## wurtzite AlN with Mg on 8.33% of the cation sites and Si on 8.33% of the cation sites, (0001) film at +3% biaxial strain, one quasi-random Al40Mg4Si4N48 cell, single domain
PBEsol results
remark: not checked against measurements
second-order elastic constant C11: 312 GPa
second-order elastic constant C12: 93 GPa
second-order elastic constant C13: 104 GPa
second-order elastic constant C33: 246 GPa
second-order elastic constant C44: 117 GPa

## vacancy-compensated Ba-doped Pca2₁ ZrO2, Ba on 3.12% of cation sites and vacancies on 1.56% of O sites, (111) film at +2% biaxial strain, one quasi-random Zr31BaO63 cell, single domain, axis 1 the long one and 3 along the polarization as counted from fluorite
PBEsol results
remark: not checked against measurements
second-order elastic constant C11: 278 GPa
second-order elastic constant C22: 328 GPa
second-order elastic constant C33: 333 GPa
second-order elastic constant C23: 104 GPa
second-order elastic constant C13: 78 GPa
second-order elastic constant C12: 100 GPa

## wurtzite Al0.67Sc0.33N with Ca on 6.25% of the cation sites and compensating vacancies on 2.08% of the N sites, stress-free, one quasi-random Al29Sc16Ca3N47 cell, single domain
r2SCAN results
remark: not checked against measurements
second-order elastic constant C11: 261 GPa
second-order elastic constant C12: 133 GPa
second-order elastic constant C13: 119 GPa
second-order elastic constant C33: 200 GPa
second-order elastic constant C44: 93 GPa

## charge-compensated V-doped polar orthorhombic ZrO2 (Pca2_1) with V on 12.5% and vacancies on 3.12% of the cation sites, stress-free, one quasi-random Zr27V4O64 cell, single domain, axis 1 the long one and 3 along the polarization as counted from fluorite
LDA results
remark: not checked against measurements
second-order elastic constant C11: 282 GPa
second-order elastic constant C22: 328 GPa
second-order elastic constant C33: 333 GPa
second-order elastic constant C23: 123 GPa
second-order elastic constant C13: 96 GPa
second-order elastic constant C12: 123 GPa

## Mg-doped wurtzite ZnO with Mg on 33.3% of cation sites, (0001) film at +1% biaxial strain, one quasi-random Zn32Mg16O48 cell, single domain
r2SCAN results
remark: not checked against measurements
second-order elastic constant C11: 203 GPa
second-order elastic constant C12: 115 GPa
second-order elastic constant C13: 103 GPa
second-order elastic constant C33: 174 GPa
second-order elastic constant C44: 47 GPa

## magnesium-doped wurtzite ZnO, 25% of cation sites, column-ordered along the c direction, stress-free, Zn36Mg12O48 cell, single domain
PBEsol results
remark: not checked against measurements
second-order elastic constant C11: 199 GPa
second-order elastic constant C12: 117 GPa
second-order elastic constant C13: 104 GPa
second-order elastic constant C33: 198 GPa
second-order elastic constant C44: 39 GPa

## scandium-doped wurtzite GaN, 33.3% of cation sites, column-ordered along the c direction, stress-free, Ga32Sc16N48 cell, single domain
r2SCAN results
remark: not checked against measurements
second-order elastic constant C11: 287 GPa
second-order elastic constant C12: 137 GPa
second-order elastic constant C13: 119 GPa
second-order elastic constant C33: 253 GPa
second-order elastic constant C44: 78 GPa

## Y/H co-substituted polar orthorhombic Hf0.5Zr0.5O2, Y at 3.12% of the cation sublattice and H at 1.56% of the anion sublattice, stress-free, one quasi-random Zr16Hf15YO63H cell, single domain, axis 1 the long one and 3 along the polarization as counted from fluorite
r2SCAN+rVV10 results
remark: not checked against measurements
second-order elastic constant C11: 386 GPa
second-order elastic constant C22: 397 GPa
second-order elastic constant C33: 386 GPa
second-order elastic constant C23: 130 GPa
second-order elastic constant C13: 115 GPa
second-order elastic constant C12: 151 GPa

## wurtzite GaN with Zn on 8.33% of the cation sites and Ti on 8.33% of the cation sites, stress-free, one quasi-random Ga40Zn4Ti4N48 cell, single domain
r2SCAN+rVV10 results
remark: not checked against measurements
second-order elastic constant C11: 338 GPa
second-order elastic constant C12: 139 GPa
second-order elastic constant C13: 107 GPa
second-order elastic constant C33: 356 GPa
second-order elastic constant C44: 87 GPa

## wurtzite Al0.83Sc0.17N with Gd on 2.08% of the cation sites, stress-free, one quasi-random Al39Sc8GdN48 cell, single domain
PBEsol results
remark: not checked against measurements
second-order elastic constant C11: 319 GPa
second-order elastic constant C12: 140 GPa
second-order elastic constant C13: 124 GPa
second-order elastic constant C33: 256 GPa
second-order elastic constant C44: 95 GPa

## Li-Ta co-doped wurtzite AlN with 4.17% Li and 4.17% Ta on the cation sites, stress-free, one quasi-random Al44Li2Ta2N48 cell, single domain
HSE06 results
remark: not checked against measurements
second-order elastic constant C11: 373 GPa
second-order elastic constant C12: 137 GPa
second-order elastic constant C13: 111 GPa
second-order elastic constant C33: 324 GPa
second-order elastic constant C44: 114 GPa

## polar orthorhombic (Pca21) HfO2 with Ce on 6.25% of the cation sites, (111) film at -1% biaxial strain, one quasi-random Hf30Ce2O64 cell, single domain, axis 1 the long one and 3 along the polarization as counted from fluorite
LDA results
remark: not checked against measurements
second-order elastic constant C11: 434 GPa
second-order elastic constant C22: 418 GPa
second-order elastic constant C33: 398 GPa
second-order elastic constant C23: 149 GPa
second-order elastic constant C13: 147 GPa
second-order elastic constant C12: 184 GPa